Relaxed structures from a DFT study of these cases:
- solid Fe(C8H13O3)3 (C8H13O3 has SMILES CC([O-])=CC(=O)OC(C)(C)C); molecular crystal
- gaseous Fe(C8H13O3)3 (C8H13O3 has SMILES CC([O-])=CC(=O)OC(C)(C)C)

They can include metastable forms, forms that only their symmetry keeps from distorting, and reference structures, such as a clean host or a free molecule. Many lattices were held, and may come from another functional.

The crystal (Fe(C8H13O3)3, net moment 20 μB), relaxed in rev-vdW-DF2 with the lattice free:
{"group": "P2_1/c", "cell": {"a": 9.487, "b": 15.914, "c": 18.325, "beta": 108.33}, "sites": [["C", "4e", 0.0169, 0.6215, 0.0075], ["C", "4e", 0.0306, 0.5603, 0.4127], ["C", "4e", 0.0369, 0.6806, 0.6802], ["C", "4e", 0.056, 0.0888, 0.1615], ["C", "4e", 0.0637, 0.145, 0.7847], ["C", "4e", 0.096, 0.1801, 0.5309], ["C", "4e", 0.1436, 0.6075, 0.9867], ["C", "4e", 0.1472, 0.6066, 0.4606], ["C", "4e", 0.1585, 0.7284, 0.721], ["C", "4e", 0.1643, 0.0701, 0.3358], ["C", "4e", 0.2435, 0.5696, 0.5352], ["C", "4e", 0.2435, 0.0123, 0.7315], ["C", "4e", 0.2536, 0.0515, 0.2815], ["C", "4e", 0.261, 0.5478, 0.0331], ["C", "4e", 0.2616, 0.7353, 0.1812], ["C", "4e", 0.2914, 0.0586, 0.8084], ["C", "4e", 0.3028, 0.1731, 0.0227], ["C", "4e", 0.3411, 0.5296, 0.8055], ["C", "4e", 0.3457, 0.2346, 0.5375], ["C", "4e", 0.3564, 0.1235, 0.2761], ["C", "4e", 0.3654, 0.5035, 0.3725], ["C", "4e", 0.3928, 0.1332, 0.8094], ["C", "4e", 0.4162, 0.2154, 0.6228], ["C", "4e", 0.4484, 0.2073, 0.4925], ["Fe", "4e", 0.0764, 0.7382, 0.865], ["H", "4e", 0.0009, 0.5859, 0.0551], ["H", "4e", 0.0128, 0.0037, 0.9287], ["H", "4e", 0.0186, 0.6675, 0.6196], ["H", "4e", 0.0923, 0.0162, 0.3372], ["H", "4e", 0.0974, 0.1275, 0.3198], ["H", "4e", 0.1608, 0.5363, 0.2315], ["H", "4e", 0.1971, 0.055, 0.6829], ["H", "4e", 0.2199, 0.5074, 0.0706], ["H", "4e", 0.2225, 0.6015, 0.5843], ["H", "4e", 0.2239, 0.502, 0.5396], ["H", "4e", 0.2272, 0.1533, 0.0543], ["H", "4e", 0.2273, 0.7494, 0.6196], ["H", "4e", 0.2415, 0.0791, 0.3943], ["H", "4e", 0.2498, 0.1613, 0.9609], ["H", "4e", 0.2645, 0.6665, 0.188], ["H", "4e", 0.2683, 0.5821, 0.809], ["H", "4e", 0.2954, 0.5594, 0.3692], ["H", "4e", 0.296, 0.1831, 0.2621], ["H", "4e", 0.3017, 0.5084, 0.9946], ["H", "4e", 0.3392, 0.178, 0.7636], ["H", "4e", 0.3418, 0.5195, 0.2244], ["H", "4e", 0.3505, 0.2418, 0.657], ["H", "4e", 0.3561, 0.5848, 0.069], ["H", "4e", 0.3607, 0.5807, 0.5403], ["H", "4e", 0.3754, 0.7417, 0.7094], ["H", "4e", 0.3873, 0.0259, 0.9294], ["H", "4e", 0.3928, 0.2155, 0.4304], ["H", "4e", 0.4003, 0.5458, 0.7645], ["H", "4e", 0.4048, 0.1349, 0.0423], ["H", "4e", 0.4093, 0.1098, 0.2317], ["H", "4e", 0.4226, 0.1653, 0.8654], ["H", "4e", 0.4236, 0.5212, 0.8628], ["H", "4e", 0.4255, 0.1469, 0.6321], ["H", "4e", 0.4448, 0.1304, 0.3316], ["H", "4e", 0.4487, 0.7449, 0.99], ["H", "4e", 0.4707, 0.7418, 0.8575], ["H", "4e", 0.4719, 0.5239, 0.3661], ["H", "4e", 0.4796, 0.1408, 0.5039], ["H", "4e", 0.4961, 0.111, 0.8006], ["O", "4e", 0.0458, 0.1603, 0.1896], ["O", "4e", 0.066, 0.1611, 0.7175], ["O", "4e", 0.0931, 0.2284, 0.5851], ["O", "4e", 0.1528, 0.0312, 0.2029], ["O", "4e", 0.1617, 0.0901, 0.8299], ["O", "4e", 0.1725, 0.6432, 0.9292], ["O", "4e", 0.1855, 0.6816, 0.4458], ["O", "4e", 0.1947, 0.7445, 0.7943], ["O", "4e", 0.2127, 0.1803, 0.5037]]}

A free molecule (24 C, 1 Fe, 39 H and 9 O atoms, net moment 5 μB), relaxed in rev-vdW-DF2:
73
pbc="F F F"
H 3.844 0.488 2.983
H 1.88 -2.582 -3.091
H -2.159 3.51 -2.152
H 4.953 3.051 0.931
H 4.932 2.563 2.657
H 3.842 3.854 2.052
H 4.707 -0.556 -3.094
H 4.224 -2.285 -3.109
H 4.837 -1.512 -1.609
H 0.766 4.272 -3.894
H -0.994 4.029 -4.148
H 0.187 2.756 -4.601
H -0.241 -1.562 3.769
H -0.776 -3.011 2.877
H -0.523 -1.472 2.004
H 1.161 -2.506 0.397
H 0.961 -4.107 1.162
H 2.582 -3.373 1.048
H 2.846 -3.705 3.541
H 1.196 -4.377 3.678
H 1.674 -2.97 4.67
H -2.102 0.133 -2.383
H -3.601 -0.742 -2.808
H -2.249 -0.681 -3.968
H -1.72 -3.072 -0.411
H -3.26 -2.192 -0.593
H -1.752 -1.287 -0.277
H -3.659 -3.27 -2.867
H -2.145 -4.19 -2.63
H -2.369 -3.206 -4.103
H -4.955 2.418 1.078
H -4.291 3.972 1.653
H -4.595 2.648 2.813
H -0.842 2.661 2.402
H -1.858 4.133 2.34
H -2.183 2.878 3.563
H -3.468 0.37 0.965
H -3.171 0.551 2.714
H -1.79 0.447 1.585
O 2.203 -1.349 2.739
O -0.518 -2.199 -2.62
O -2.57 2.753 0.176
O 1.24 -0.199 1.028
O 0.052 -0.317 -1.48
O -0.482 1.853 0.194
O 2.462 2.231 0.492
O 2.794 0.152 -1.404
O 0.973 2.353 -2.094
C 2.136 -0.277 1.914
C 0.405 -1.324 -2.154
C -1.385 2.486 -0.422
C 3.145 0.694 2.174
C 1.738 -1.678 -2.501
C -1.291 2.993 -1.747
C 3.245 1.884 1.467
C 2.842 -0.93 -2.115
C -0.121 2.921 -2.492
C 4.313 2.888 1.812
C 4.229 -1.362 -2.515
C -0.054 3.538 -3.864
C -0.149 -2.106 2.816
C 1.514 -3.155 1.206
C 1.786 -3.449 3.687
C -2.503 -0.747 -2.899
C -2.179 -2.15 -0.801
C -2.57 -3.255 -3.022
C -4.259 2.882 1.793
C -1.861 3.048 2.524
C -2.807 0.834 1.714
C 1.303 -2.517 2.579
C -1.961 -2.05 -2.31
C -2.843 2.355 1.58
Fe 1.285 1.127 -0.598

A free molecule (24 C, 1 Fe, 39 H and 9 O atoms, net moment 5 μB), relaxed in rev-vdW-DF2:
73
pbc="F F F"
H 2.69 1.433 3.271
H 1.895 -2.798 -2.927
H -2.636 3.131 -1.799
H 4.048 3.993 1.334
H 3.366 3.676 2.964
H 2.4 4.518 1.709
H 4.534 -0.632 -3.626
H 4.193 -2.352 -3.242
H 4.854 -1.243 -1.996
H -0.675 2.688 -4.627
H -0.172 4.261 -3.99
H -1.907 3.8 -3.944
H 2.99 -2.831 4.118
H 1.76 -4.061 3.705
H 1.277 -2.557 4.54
H -0.409 -2.045 2.73
H 0.045 -3.556 1.899
H 0.095 -2.005 1.013
H 2.534 -2.415 0.4
H 2.614 -3.939 1.325
H 3.748 -2.616 1.703
H -2.047 -0.053 -2.867
H -3.511 -0.983 -3.288
H -2.039 -1.16 -4.276
H -1.976 -2.797 -0.28
H -3.445 -1.933 -0.804
H -1.935 -1.023 -0.513
H -3.653 -3.466 -2.821
H -2.194 -4.338 -2.269
H -2.259 -3.665 -3.921
H -4.67 1.831 1.902
H -4.075 3.466 2.301
H -4.018 2.171 3.531
H -0.428 2.522 2.423
H -1.578 3.895 2.475
H -1.556 2.698 3.795
H -2.395 0.237 3.234
H -1.285 0.195 1.834
H -3.039 -0.074 1.601
O 2.014 -0.89 2.73
O -0.515 -2.408 -2.498
O -2.547 2.348 0.551
O 1.602 -0.22 0.597
O 0.013 -0.35 -1.688
O -0.409 1.664 0.19
O 2.349 2.404 0.093
O 2.691 0.308 -1.992
O 0.58 2.383 -2.3
C 1.98 0.062 1.768
C 0.387 -1.445 -2.194
C -1.464 2.201 -0.248
C 2.417 1.339 2.221
C 1.726 -1.804 -2.517
C -1.657 2.717 -1.561
C 2.599 2.418 1.366
C 2.786 -0.911 -2.423
C -0.631 2.802 -2.493
C 3.138 3.722 1.892
C 4.168 -1.326 -2.854
C -0.878 3.431 -3.839
C 1.953 -2.981 3.783
C 0.273 -2.482 1.984
C 2.716 -2.844 1.393
C -2.411 -1.014 -3.251
C -2.348 -1.963 -0.896
C -2.555 -3.495 -2.876
C -3.905 2.391 2.459
C -1.443 2.828 2.707
C -2.285 0.494 2.169
C 1.725 -2.315 2.429
C -1.976 -2.179 -2.362
C -2.507 1.995 1.993
Fe 1.27 1.151 -0.949
